Relaxed structures from a DFT study of an O vacancy near the interface of amorphous Al2O3 on amorphous SiO2

They can include metastable forms and reference structures, such as a clean host or a free molecule. Learned potentials proposed many of the starting structures, and made any amorphous part.

A reaction's end (Al52H2O147Si35), relaxed in r2SCAN:
236
Lattice="11 0 0 0 11 0 0 0 24.3453" pbc="T T T"
Al 2.389 8.457 0.011
Al 5.363 1.022 0.11
Al 2.491 2.913 0.115
O 2.888 6.35 0.185
Si 7.137 7.437 0.231
O 1.026 1.971 0.35
O 4.191 8.735 0.323
Si 8.912 5.184 0.431
O 4.062 2.157 0.485
Al 6.005 4.824 0.571
O 2.382 10.333 0.58
Al 0.865 0.238 0.748
Al 10.512 2.838 0.859
O 7.658 4.377 1.147
O 9.451 1.556 1.203
O 6.072 6.561 1.153
Al 9.873 7.779 1.201
O 8.114 8.34 1.215
Al 3.849 10.043 1.582
O 5.163 0.212 1.72
O 2.618 3.685 1.75
O 9.547 6.072 1.675
O 1.876 8.036 1.66
Al 2.383 6.357 1.908
O 5.43 4.098 2.046
Al 4.16 2.948 2.16
O 10.905 3.581 2.416
O 0.629 10.898 2.505
Al 8.512 1.313 2.595
O 10.543 8.547 2.572
Al 7.443 9.122 2.796
Al 1.283 9.224 2.849
O 7.519 10.866 2.8
O 1.195 5.576 2.939
Al 5.434 6.811 2.884
O 5.835 8.491 2.912
Al 7.125 4.139 3.001
Al 10.303 5.177 3.039
O 7.077 2.3 3.109
Al 1.516 3.727 3.176
O 3.688 6.483 3.152
O 3.078 9.906 3.153
Al 5.928 0.879 3.262
O 4.383 1.984 3.616
O 8.741 4.437 3.713
Al 0.304 0.885 3.926
O 6.322 5.616 3.884
O 9.61 1.435 3.996
O 1.577 2.071 3.976
O 8.425 8.397 4.05
Al 10.232 8.014 4.292
O 2.791 4.097 4.387
O 10.223 6.279 4.417
O 1.009 8.58 4.48
Al 3.032 5.785 4.737
Al 3.851 10.322 4.671
O 5.543 10.819 4.66
Al 3.134 2.373 4.987
Al 9.399 2.442 5.445
Al 9.153 5.186 5.42
O 10.73 3.594 5.494
O 0.239 10.919 5.453
O 2.981 0.568 5.592
O 3.566 8.839 5.599
Al 6.194 5.923 5.714
Al 7.811 8.19 5.713
O 4.381 5.716 5.809
O 7.952 6.398 5.914
Al 1.893 8.382 5.949
O 6.055 7.735 6.047
O 8.311 3.663 6.092
O 1.993 6.625 6.084
O 9.943 8.443 6.142
O 7.975 10 6.083
Al 6.495 10.988 6.205
Al 9.679 10.459 6.436
O 6.533 1.639 6.511
Al 1.581 0.203 6.593
O 9.502 1.258 6.739
O 3.462 3.004 6.682
Al 4.726 8.512 6.873
O 6.076 4.573 6.979
O 10.129 5.613 6.981
Al 7.041 3.121 7.144
Al 10.875 4.048 7.175
Al 4.34 4.544 7.262
O 1.699 9.567 7.335
O 5.635 9.95 7.274
Al 10.157 7.268 7.489
O 1.215 1.506 7.701
O 1.494 4.315 7.73
Al 1.955 6.005 7.806
O 10.046 10.445 8.189
Al 2.47 2.852 8.26
O 3.62 5.877 8.326
Al 10.451 1.329 8.366
O 10.011 3.13 8.431
O 0.716 7.181 8.403
O 3.984 8.707 8.502
O 8.923 7.891 8.602
O 7.219 3.121 8.942
O 4.204 3.59 8.98
Al 2.436 9.38 9.012
Al 5.744 9.489 9.011
Al 7.779 6.644 9.307
Al 8.955 9.557 9.28
Al 8.75 4.059 9.391
O 7.348 10.24 9.373
H 10.87 5.181 9.497
H 10.235 5.587 9.478
O 6.271 7.767 9.511
O 5.091 0.032 9.716
O 1.893 2.741 9.949
Al 5.757 3.562 9.882
O 2.45 10.87 9.951
O 10.839 1.007 10.171
Al 3.749 5.353 10.154
O 1.845 5.481 10.192
Al 0.765 6.911 10.241
O 1.946 8.25 10.367
Al 6.687 0.557 10.521
O 5.605 5.212 10.45
Al 1.577 1.233 10.819
O 8.292 1.158 10.902
O 9.588 9.821 10.856
O 9.543 3.968 10.954
O 7.84 6.753 11.101
O 4.063 6.895 11.11
Al 4.04 10.816 11.115
Si 9.663 0.378 11.202
O 5.903 2.376 11.191
Al 5.938 6.934 11.184
O 10.398 7.244 11.194
Al 1.557 3.946 11.306
O 3.328 4.119 11.744
Si 2.991 7.985 11.663
O 3.713 9.339 11.943
O 5.817 10.883 11.957
O 3.075 0.966 12.067
Si 9.1 7.062 12.123
O 0.926 2.364 12.197
O 7.484 4.022 12.482
Si 9.08 4.249 12.465
O 0.887 4.965 12.573
O 10.175 0.618 12.715
Si 6.379 2.918 12.705
O 2.068 7.345 12.803
O 6.064 7.728 12.76
O 9.285 5.739 13.031
O 8.625 8.234 13.134
Si 10.77 2.005 13.325
Si 3.643 3.959 13.356
Si 6.086 0.194 13.523
O 9.72 3.189 13.478
O 5.228 3.75 13.476
O 6.859 1.629 13.566
Si 1.622 5.967 13.571
Si 3.21 1.047 13.71
Si 7.124 8.37 13.783
O 3.014 2.619 14.047
O 3.003 5.243 14.113
O 6.892 9.963 14.136
O 4.634 0.46 14.188
O 2.108 0.126 14.441
O 0.636 6.426 14.745
O 0.168 1.717 14.856
O 7.081 7.676 15.248
Si 1.058 0.595 15.586
Si 10.965 6.512 16.19
O 0.21 10.366 16.155
O 9.784 5.424 16.429
O 10.325 7.978 16.453
O 1.859 1.268 16.798
Si 6.87 7.813 16.836
O 5.394 7.26 17.208
O 1.136 6.251 17.264
Si 10.671 9.327 17.267
O 7.082 9.393 17.294
O 8.159 1.163 17.601
O 7.79 6.71 17.586
O 1.686 3.706 17.667
Si 8.841 5.504 17.752
O 3.186 8.271 17.883
O 8.201 3.997 17.95
Si 1.867 2.178 18.11
O 9.43 9.947 18.073
Si 7.951 10.564 18.072
Si 1.859 5.206 18.237
O 3.421 5.646 18.253
Si 4.214 7.073 18.261
O 0.716 8.988 18.437
Si 8.017 2.502 18.579
O 3.293 1.991 18.861
O 9.762 6.041 18.983
Si 2.216 8.97 18.96
O 0.744 1.638 19.18
O 6.527 2.276 19.212
O 2.687 10.475 19.201
O 7.269 10.75 19.546
O 1.129 5.213 19.697
O 9.06 2.414 19.847
O 4.719 7.246 19.813
Si 3.337 0.754 19.91
Si 6.341 0.95 20.146
O 4.839 0.411 20.258
Si 10.688 5.717 20.271
O 2.343 8.106 20.327
Si 0.791 1.348 20.792
Si 3.678 7.52 21.033
O 9.743 4.688 21.08
O 2.37 1.143 21.177
Si 9.613 3.114 21.216
O 10.925 0.096 21.311
O 0.01 6.825 21.371
O 0.12 2.605 21.544
O 6.667 1.362 21.645
O 3.382 6.206 21.911
O 4.32 8.64 22.012
O 9.9 8.941 22.154
O 8.639 2.792 22.461
Si 0.026 7.855 22.599
Si 10.079 10.483 22.566
O 8.641 0.178 22.779
Si 7.733 1.506 22.829
O 1.525 8.387 22.891
O 2.495 4.078 23.23
Si 3.437 5.373 23.291
Si 5.064 9.168 23.312
O 5.143 10.741 23.345
O 6.475 8.381 23.487
O 4.969 4.915 23.584
O 8.029 6.256 23.878
O 10.817 10.487 23.991
O 10.542 7.322 24.052
O 6.885 1.767 24.178
O 10.018 4.206 24.234

A reaction's end (Al52H2O147Si35), relaxed in r2SCAN:
236
Lattice="11 0 0 0 11 0 0 0 24.3453" pbc="T T T"
Al 2.4 8.446 0.017
Al 5.36 1.011 0.121
Al 2.49 2.909 0.119
O 2.895 6.338 0.192
Si 7.134 7.414 0.235
O 4.204 8.714 0.335
O 1.031 1.961 0.36
Si 8.908 5.16 0.438
O 4.055 2.144 0.489
Al 6.006 4.807 0.576
O 2.406 10.32 0.58
Al 0.892 0.224 0.746
Al 10.514 2.821 0.87
O 9.438 1.548 1.202
O 7.656 4.355 1.155
O 6.071 6.543 1.163
Al 9.867 7.759 1.206
O 8.112 8.323 1.212
Al 3.862 10.017 1.6
O 5.16 0.203 1.729
O 9.543 6.053 1.679
O 1.877 8.024 1.66
O 2.618 3.684 1.752
Al 2.382 6.344 1.916
O 5.428 4.074 2.043
Al 4.154 2.934 2.165
O 10.904 3.563 2.428
O 0.641 10.877 2.498
Al 8.506 1.3 2.597
O 10.542 8.525 2.574
Al 7.439 9.111 2.786
O 7.516 10.853 2.799
O 1.184 5.566 2.937
Al 5.421 6.806 2.896
O 5.825 8.489 2.895
Al 1.282 9.199 2.856
Al 7.105 4.122 3.012
Al 10.294 5.155 3.043
O 7.074 2.282 3.128
Al 1.519 3.727 3.183
O 3.674 6.483 3.173
O 3.08 9.88 3.163
Al 5.923 0.866 3.269
O 4.381 1.975 3.621
O 8.725 4.418 3.715
Al 0.314 0.866 3.913
O 6.282 5.591 3.89
O 9.619 1.409 3.987
O 1.58 2.063 3.971
O 8.427 8.377 4.031
Al 10.227 7.976 4.292
O 2.804 4.103 4.389
O 10.221 6.242 4.431
O 0.999 8.536 4.479
Al 3.857 10.283 4.685
O 5.544 10.813 4.671
Al 3.01 5.793 4.769
Al 3.126 2.359 4.983
Al 9.418 2.398 5.445
Al 9.131 5.151 5.417
O 0.252 10.875 5.427
O 10.741 3.557 5.503
O 2.987 0.543 5.583
O 3.524 8.801 5.602
Al 6.17 5.907 5.724
Al 7.789 8.16 5.681
O 4.334 5.818 5.887
O 7.934 6.371 5.872
O 6.037 7.745 5.956
Al 1.852 8.343 5.965
O 8.339 3.613 6.108
O 1.921 6.591 6.127
O 9.928 8.397 6.148
O 7.973 9.96 6.081
Al 6.497 10.943 6.222
Al 9.686 10.401 6.417
Al 1.59 0.163 6.569
O 6.581 1.56 6.642
O 9.538 1.201 6.721
O 3.397 2.993 6.669
O 5.979 4.404 6.781
Al 4.7 8.436 6.856
O 10.048 5.554 7.015
Al 7.054 3.096 7.145
Al 10.828 4.007 7.188
O 5.579 9.904 7.239
Al 4.289 4.526 7.254
O 1.655 9.534 7.338
Al 10.032 7.215 7.514
O 1.234 1.436 7.708
O 1.439 4.268 7.744
Al 1.855 5.961 7.852
H 6.696 6.169 8.114
O 10.049 10.392 8.182
Al 10.49 1.234 8.344
Al 2.442 2.822 8.258
O 3.525 5.836 8.375
O 0.569 7.105 8.439
O 10.046 3.014 8.452
O 3.935 8.695 8.482
O 8.781 7.929 8.577
O 7.261 3.285 8.945
O 4.203 3.553 8.929
Al 2.401 9.382 9.003
Al 5.651 9.597 8.992
H 8.713 5.381 9.184
Al 8.854 9.603 9.23
O 7.29 10.385 9.233
Al 7.48 6.874 9.266
Al 8.911 3.798 9.559
O 5.019 0.125 9.674
Al 5.736 3.651 9.822
O 6.148 8.054 9.787
O 1.843 2.735 9.949
O 2.426 10.859 9.962
O 10.846 0.95 10.176
Al 3.641 5.357 10.193
O 1.69 5.481 10.192
Al 0.675 6.931 10.242
Al 6.653 0.656 10.419
O 1.866 8.267 10.356
O 5.51 5.267 10.454
O 8.305 1.296 10.732
Al 1.574 1.23 10.828
O 9.406 9.863 10.841
O 9.949 3.999 10.987
O 7.708 6.677 11.049
O 5.879 2.392 11.073
O 10.26 7.224 11.113
Al 4.023 10.834 11.095
Si 9.6 0.414 11.156
O 3.944 6.892 11.165
Al 1.38 3.955 11.277
Al 5.807 6.99 11.258
O 3.243 4.144 11.667
Si 2.897 8.024 11.669
O 3.669 9.359 11.93
O 5.848 10.91 11.881
O 3.095 1.008 12.045
Si 8.973 7.04 12.049
O 7.663 3.899 12.105
O 0.9 2.31 12.237
Si 9.226 4.253 12.432
Si 6.443 2.961 12.538
O 10.025 0.65 12.697
O 0.87 4.947 12.651
O 1.945 7.398 12.798
O 5.982 7.715 12.848
O 9.211 5.747 12.998
O 8.544 8.223 13.061
O 5.326 3.895 13.25
Si 3.705 4.039 13.241
Si 10.725 1.968 13.343
Si 6.119 0.241 13.444
O 6.879 1.694 13.451
O 9.726 3.207 13.527
Si 1.633 5.987 13.582
Si 3.261 1.122 13.68
Si 7.088 8.399 13.789
O 3.147 2.704 13.998
O 3.087 5.328 14.015
O 4.682 0.508 14.131
O 6.905 10.011 14.088
O 2.166 0.218 14.437
O 0.692 6.401 14.805
O 0.108 1.637 14.866
O 7.107 7.74 15.268
Si 1.093 0.596 15.592
Si 10.984 6.513 16.229
O 0.333 10.309 16.154
O 9.8 5.425 16.454
O 10.329 7.978 16.463
O 1.848 1.317 16.8
Si 6.889 7.846 16.857
O 5.41 7.292 17.223
O 1.139 6.281 17.323
Si 10.705 9.325 17.269
O 7.101 9.422 17.32
O 8.159 1.198 17.605
O 7.808 6.734 17.593
O 1.716 3.736 17.682
Si 8.847 5.519 17.771
O 3.201 8.302 17.903
O 8.187 4.021 17.966
O 9.467 10.006 18.028
Si 1.878 2.206 18.126
Si 7.978 10.598 18.076
Si 1.878 5.228 18.274
O 3.438 5.676 18.275
Si 4.231 7.103 18.279
O 0.71 8.966 18.468
Si 8.014 2.526 18.596
O 3.308 1.99 18.861
O 9.769 6.042 19.004
Si 2.214 8.974 18.985
O 0.754 1.681 19.198
O 6.527 2.287 19.233
O 2.653 10.488 19.231
O 7.31 10.774 19.558
O 1.142 5.21 19.729
O 4.74 7.267 19.829
Si 3.343 0.76 19.917
O 9.063 2.436 19.856
O 4.849 0.392 20.234
Si 6.349 0.951 20.155
Si 10.698 5.721 20.291
O 2.352 8.097 20.339
Si 0.803 1.362 20.806
Si 3.689 7.519 21.048
O 9.758 4.695 21.105
O 2.387 1.175 21.186
Si 9.606 3.123 21.236
O 10.956 0.086 21.3
O 0.015 6.841 21.376
O 0.102 2.591 21.579
O 6.651 1.35 21.661
O 3.397 6.199 21.916
O 4.314 8.643 22.028
O 9.903 8.952 22.159
O 8.602 2.82 22.461
Si 0.025 7.863 22.609
Si 10.097 10.494 22.56
O 8.667 0.209 22.762
Si 7.727 1.514 22.837
O 1.528 8.384 22.902
O 2.497 4.072 23.23
Si 3.444 5.363 23.296
Si 5.073 9.155 23.326
O 5.158 10.726 23.358
O 6.477 8.355 23.484
O 4.974 4.9 23.587
O 8.024 6.231 23.884
O 10.835 10.498 23.983
O 10.534 7.319 24.053
O 6.881 1.758 24.189
O 10.021 4.188 24.242

A reaction's end (Al52O147Si35), relaxed in r2SCAN:
234
Lattice="11 0 0 0 11 0 0 0 24.3453" pbc="T T T"
Al 5.426 1.069 0.087
Al 2.479 2.859 0.071
O 0.931 2.03 0.225
O 3.983 8.952 0.245
O 3.036 6.121 0.34
Si 7.056 7.491 0.262
O 4.105 2.182 0.435
Si 8.828 5.251 0.439
Al 5.929 4.874 0.595
O 2.199 10.608 0.633
Al 0.501 0.398 0.849
Al 10.496 2.923 0.816
O 9.671 1.436 1.243
O 7.59 4.425 1.152
O 6.001 6.604 1.183
Al 9.841 7.811 1.185
O 8.078 8.381 1.215
Al 3.72 10.246 1.548
O 1.828 8.146 1.561
O 5.154 0.26 1.7
O 2.549 3.514 1.75
O 9.479 6.119 1.681
Al 2.367 6.475 1.891
Al 4.138 2.927 2.137
O 5.372 4.12 2.062
O 10.851 3.608 2.401
Al 8.545 1.308 2.576
O 10.521 8.542 2.573
O 0.529 10.912 2.587
O 1.166 5.602 2.842
Al 7.436 9.137 2.812
Al 1.24 9.26 2.849
O 7.526 10.884 2.775
Al 5.38 6.852 2.924
O 7.097 2.315 3.042
Al 7.088 4.171 2.999
Al 10.278 5.218 3.012
O 5.84 8.51 2.966
Al 1.487 3.753 3.15
O 3.038 9.972 3.136
Al 5.936 0.903 3.246
O 3.622 6.588 3.21
O 4.377 1.995 3.615
O 8.708 4.484 3.694
O 6.273 5.632 3.898
Al 0.276 0.916 3.994
O 9.578 1.456 4.018
O 1.537 2.108 4.011
O 8.427 8.419 4.062
Al 10.221 8.018 4.302
O 2.756 4.143 4.368
O 10.234 6.282 4.421
O 1 8.585 4.476
Al 3.845 10.35 4.655
O 5.544 10.853 4.654
Al 3.011 5.818 4.769
Al 3.111 2.405 4.977
Al 9.141 5.188 5.407
Al 9.361 2.452 5.468
O 10.689 3.605 5.49
O 0.222 10.923 5.491
O 2.966 0.582 5.588
O 3.551 8.864 5.583
Al 6.182 5.94 5.728
Al 7.806 8.205 5.722
O 4.361 5.745 5.838
O 7.945 6.41 5.906
Al 1.881 8.393 5.949
O 8.266 3.678 6.064
O 1.968 6.647 6.138
O 6.049 7.749 6.064
O 7.964 10.019 6.092
Al 6.484 0.013 6.213
O 9.924 8.438 6.158
Al 9.665 10.469 6.458
Al 1.582 0.204 6.606
O 6.527 1.656 6.558
O 3.456 3.023 6.664
O 9.484 1.273 6.758
Al 4.708 8.531 6.861
O 6.061 4.6 7
O 10.095 5.599 6.989
Al 7.036 3.152 7.164
Al 10.88 4.056 7.164
Al 4.322 4.563 7.275
O 1.687 9.561 7.345
O 5.615 9.969 7.267
Al 10.097 7.249 7.508
O 1.215 1.51 7.705
O 1.498 4.311 7.706
Al 1.91 6.002 7.873
Al 2.472 2.856 8.248
O 10.049 10.463 8.203
Al 10.451 1.349 8.375
O 10.026 3.154 8.428
O 3.586 5.874 8.365
O 0.613 7.123 8.461
O 3.975 8.711 8.495
O 8.876 7.928 8.601
O 7.276 3.204 8.951
O 4.217 3.579 8.957
Al 2.436 9.394 9.013
Al 5.739 9.503 9.002
Al 7.776 6.683 9.344
Al 8.944 9.584 9.283
Al 8.827 4.158 9.381
O 7.342 10.272 9.355
O 6.257 7.795 9.54
O 5.083 0.035 9.705
Al 5.776 3.598 9.85
O 1.881 2.759 9.933
O 2.446 10.883 9.946
O 10.838 1.02 10.18
Al 3.718 5.35 10.175
O 1.759 5.49 10.17
Al 0.721 6.933 10.275
O 1.921 8.263 10.357
Al 6.682 0.58 10.503
O 5.581 5.232 10.451
Al 1.587 1.254 10.808
O 8.296 1.175 10.904
O 9.776 4.157 10.891
O 9.573 9.831 10.864
O 5.893 2.358 11.121
O 7.8 6.766 11.137
O 4.029 6.903 11.121
Al 4.044 10.829 11.104
Si 9.663 0.387 11.209
Al 5.904 6.955 11.199
O 10.345 7.24 11.207
Al 1.478 3.974 11.272
O 3.295 4.153 11.685
Si 2.965 8.007 11.658
O 3.694 9.358 11.934
O 5.826 10.889 11.945
O 3.103 1.006 12.036
O 0.937 2.369 12.194
O 7.586 3.951 12.227
Si 9.06 7.073 12.155
Si 9.166 4.284 12.389
Si 6.43 2.931 12.6
O 0.899 4.97 12.61
O 10.183 0.619 12.723
O 2.027 7.373 12.79
O 6.03 7.748 12.784
O 9.246 5.744 13.057
O 8.594 8.241 13.172
Si 10.784 2.009 13.317
O 5.3 3.833 13.331
Si 3.697 4.006 13.278
O 9.728 3.195 13.415
Si 6.094 0.222 13.506
O 6.863 1.666 13.52
Si 1.661 5.98 13.577
Si 3.233 1.093 13.677
Si 7.088 8.39 13.812
O 3.094 2.673 14.004
O 3.084 5.293 14.051
O 6.883 9.993 14.146
O 4.643 0.488 14.173
O 2.104 0.175 14.371
O 0.721 6.411 14.794
O 0.178 1.752 14.857
O 7.034 7.699 15.279
Si 1.07 0.602 15.548
O 0.199 10.377 16.1
Si 0.038 6.479 16.234
O 9.836 5.41 16.438
O 10.428 7.956 16.499
O 1.923 1.218 16.755
Si 6.88 7.781 16.88
O 1.177 6.156 17.321
O 5.44 7.157 17.29
Si 10.72 9.348 17.253
O 7.081 9.358 17.358
O 8.185 1.129 17.592
O 7.861 6.7 17.583
O 1.636 3.592 17.744
Si 8.889 5.475 17.758
O 3.161 8.073 17.85
O 8.249 3.966 17.929
Si 1.88 2.052 18.117
O 9.455 9.918 18.06
Si 7.976 10.539 18.093
Si 1.881 5.093 18.289
O 3.46 5.488 18.288
Si 4.226 6.933 18.299
O 0.801 9.114 18.416
Si 8.065 2.476 18.563
O 3.297 1.915 18.893
Si 2.295 8.908 18.914
O 9.793 5.966 19.02
O 0.776 1.363 19.124
O 2.992 10.336 19.086
O 6.573 2.279 19.198
O 7.323 10.762 19.578
O 1.161 5.139 19.749
O 9.113 2.367 19.827
Si 3.417 0.645 19.897
O 4.682 7.164 19.856
Si 6.412 0.982 20.173
Si 10.712 5.626 20.308
O 2.326 8.087 20.314
O 4.915 0.468 20.357
Si 0.823 1.197 20.757
O 2.374 0.874 21.14
O 9.765 4.595 21.123
Si 3.65 7.52 21.068
Si 9.742 3.009 21.191
O 10.839 0.102 21.409
O 0.301 2.593 21.361
O 0.039 6.732 21.408
O 6.793 1.462 21.642
O 4.3 8.722 21.947
O 3.358 6.264 22.017
O 9.884 8.854 22.114
O 8.952 2.523 22.515
Si 0.018 7.793 22.595
Si 10.019 10.371 22.61
Si 7.826 1.416 22.856
O 1.492 8.417 22.856
O 8.544 10.972 22.855
O 2.551 4.022 23.182
Si 3.482 5.325 23.332
Si 4.972 9.259 23.283
O 5.156 10.828 23.288
O 5.045 4.877 23.506
O 6.342 8.432 23.557
O 7.958 6.329 23.891
O 10.539 7.298 24.06
O 10.758 10.333 24.053
O 7.005 1.731 24.212
O 9.905 4.254 24.223
Al 2.155 8.911 24.329

A reaction's end (Al52H2O147Si35), relaxed in HSE06:
236
Lattice="11 0 0 0 11 0 0 0 24.3453" pbc="T T T"
Al 2.371 8.468 0.024
Al 5.367 1.026 0.107
Al 2.493 2.911 0.126
O 2.887 6.344 0.202
Si 7.129 7.437 0.254
O 4.17 8.75 0.331
O 1.023 1.977 0.363
Si 8.898 5.182 0.445
O 4.065 2.158 0.492
Al 5.997 4.833 0.589
O 2.353 10.335 0.593
Al 0.837 0.248 0.763
Al 10.51 2.839 0.876
O 9.471 1.543 1.234
O 7.646 4.383 1.165
O 6.063 6.564 1.171
Al 9.866 7.773 1.209
O 8.11 8.332 1.235
Al 3.828 10.066 1.578
O 5.158 0.218 1.72
O 9.553 6.066 1.677
O 1.873 8.035 1.67
O 2.62 3.673 1.76
Al 2.386 6.361 1.92
O 5.427 4.094 2.057
Al 4.161 2.942 2.168
O 10.908 3.587 2.425
O 0.621 10.9 2.521
Al 8.511 1.309 2.612
O 10.544 8.542 2.575
Al 7.444 9.121 2.812
O 7.514 10.866 2.807
O 1.202 5.573 2.947
Al 5.435 6.809 2.903
O 5.848 8.48 2.938
Al 1.28 9.228 2.853
Al 7.121 4.138 3.009
Al 10.303 5.175 3.047
O 7.076 2.296 3.111
Al 1.52 3.729 3.182
O 3.689 6.483 3.163
O 3.076 9.916 3.154
Al 5.926 0.878 3.263
O 4.378 1.978 3.622
O 8.738 4.437 3.718
Al 0.3 0.89 3.939
O 6.319 5.609 3.894
O 9.606 1.435 4.013
O 1.568 2.078 3.99
O 8.435 8.406 4.06
Al 10.234 8.013 4.298
O 2.793 4.096 4.393
O 10.221 6.279 4.418
O 1.006 8.586 4.486
Al 3.036 5.782 4.742
Al 3.847 10.334 4.671
O 5.539 10.825 4.664
Al 3.128 2.374 4.992
Al 9.152 5.186 5.424
Al 9.394 2.448 5.455
O 10.716 3.606 5.5
O 0.238 10.919 5.462
O 2.974 0.573 5.595
O 3.568 8.851 5.6
Al 6.196 5.925 5.721
Al 7.819 8.189 5.719
O 4.383 5.718 5.813
O 7.952 6.399 5.914
Al 1.897 8.387 5.949
O 8.308 3.666 6.099
O 1.999 6.631 6.083
O 6.061 7.736 6.057
O 9.94 8.44 6.147
O 7.978 10 6.086
Al 6.5 10.989 6.206
Al 9.677 10.464 6.44
O 6.546 1.637 6.505
Al 1.578 0.204 6.599
O 9.506 1.262 6.742
O 3.457 3.008 6.688
Al 4.732 8.524 6.868
O 6.07 4.57 6.974
O 10.123 5.615 6.986
Al 7.034 3.121 7.141
Al 10.862 4.051 7.18
Al 4.338 4.546 7.264
O 1.706 9.568 7.338
O 5.642 9.955 7.277
Al 10.155 7.267 7.494
O 1.214 1.508 7.704
O 1.483 4.316 7.729
Al 1.95 6.004 7.8
O 10.039 10.452 8.189
Al 2.463 2.861 8.258
O 3.612 5.874 8.32
Al 10.451 1.332 8.364
O 10.002 3.131 8.432
O 0.714 7.172 8.405
O 3.993 8.709 8.494
O 8.922 7.893 8.6
O 7.208 3.124 8.935
O 4.204 3.599 8.984
Al 2.447 9.377 9.013
Al 5.747 9.483 9.011
Al 7.779 6.643 9.302
Al 8.954 9.556 9.278
Al 8.733 4.066 9.377
O 7.346 10.228 9.383
H 10.887 5.164 9.491
H 10.261 5.582 9.523
O 6.273 7.762 9.508
O 5.095 0.021 9.722
O 1.904 2.736 9.948
Al 5.756 3.561 9.887
O 2.454 10.865 9.951
Al 3.755 5.35 10.141
O 10.842 1.005 10.164
O 1.855 5.473 10.192
Al 0.772 6.9 10.243
O 5.609 5.212 10.443
O 1.954 8.24 10.358
Al 6.689 0.542 10.528
Al 1.579 1.229 10.813
O 9.598 9.819 10.847
O 8.293 1.142 10.892
O 9.495 3.973 10.945
O 7.843 6.751 11.094
O 4.069 6.887 11.099
Al 4.039 10.809 11.115
Si 9.667 0.374 11.19
O 5.915 2.382 11.198
Al 5.942 6.929 11.174
O 10.399 7.239 11.187
Al 1.58 3.941 11.308
O 3.341 4.112 11.748
Si 2.999 7.974 11.653
O 3.718 9.327 11.929
O 5.808 10.887 11.96
O 3.07 0.95 12.07
Si 9.101 7.056 12.115
O 0.93 2.36 12.186
O 7.478 4.022 12.528
Si 9.069 4.247 12.463
O 0.902 4.96 12.567
O 10.18 0.618 12.699
Si 6.378 2.911 12.718
O 6.063 7.718 12.747
O 2.078 7.334 12.792
O 9.29 5.736 13.019
O 8.618 8.222 13.129
Si 10.774 2.001 13.309
Si 3.644 3.951 13.36
Si 6.08 0.187 13.526
O 9.731 3.188 13.46
O 5.225 3.734 13.49
O 6.853 1.619 13.573
Si 1.632 5.961 13.565
Si 3.209 1.038 13.71
Si 7.117 8.36 13.772
O 3.014 2.609 14.04
O 3.005 5.234 14.113
O 6.885 9.952 14.123
O 4.63 0.451 14.19
O 2.112 0.123 14.447
O 0.646 6.425 14.734
O 0.162 1.704 14.839
O 7.058 7.67 15.236
Si 1.056 0.598 15.581
Si 10.977 6.514 16.179
O 0.225 10.365 16.159
O 9.797 5.428 16.419
O 10.343 7.98 16.443
O 1.843 1.292 16.786
Si 6.869 7.811 16.824
O 1.149 6.255 17.247
O 5.397 7.271 17.224
Si 10.684 9.324 17.263
O 7.099 9.388 17.272
O 8.163 1.159 17.579
O 7.789 6.701 17.558
O 1.694 3.722 17.675
Si 8.841 5.501 17.731
O 8.203 3.993 17.918
O 3.204 8.289 17.906
Si 7.96 10.561 18.048
Si 1.87 2.191 18.101
O 9.439 9.948 18.058
Si 1.862 5.222 18.235
O 3.422 5.662 18.258
Si 4.221 7.082 18.276
O 0.724 8.979 18.435
Si 8.021 2.501 18.55
O 3.301 1.991 18.833
O 9.749 6.04 18.969
Si 2.219 8.977 18.974
O 0.755 1.657 19.176
O 6.535 2.273 19.189
O 2.66 10.488 19.216
O 7.268 10.747 19.514
O 1.121 5.246 19.685
O 9.065 2.424 19.814
O 4.723 7.237 19.829
Si 3.337 0.769 19.893
Si 6.342 0.944 20.113
O 4.839 0.41 20.217
Si 10.676 5.733 20.258
O 2.357 8.116 20.34
Si 0.804 1.365 20.785
Si 3.684 7.516 21.046
O 9.744 4.691 21.058
O 2.386 1.185 21.162
Si 9.603 3.12 21.186
O 10.965 0.1 21.311
O 10.984 6.836 21.366
O 0.103 2.606 21.53
O 6.66 1.335 21.617
O 3.385 6.207 21.927
O 4.329 8.63 22.026
O 9.907 8.962 22.141
O 8.608 2.809 22.414
Si 0.008 7.86 22.598
Si 10.097 10.499 22.553
O 8.666 0.209 22.746
Si 7.727 1.511 22.793
O 1.51 8.371 22.907
O 2.501 4.078 23.245
Si 3.438 5.375 23.307
Si 5.056 9.17 23.328
O 5.125 10.741 23.355
O 6.466 8.391 23.522
O 4.968 4.919 23.601
O 8.009 6.252 23.9
O 10.505 7.334 24.044
O 10.815 10.5 23.985
O 6.887 1.759 24.146
O 9.987 4.188 24.247
